DFT results

Compound; Space group; Method; Density [g/cm³]; Mean nearest-neighbor separation [Å]; a-axis lattice constant [Å]; Length of lattice vector c [Å]; Mean Lu-site bond distance (CN = 10) [Å]; experiment
LuAu2; I4/mmm; DFT-PBEsol; 16.34; 2.928; 3.619; 8.832; 2.948; a = 3.623, c = 8.875 Å (MoSi2 type)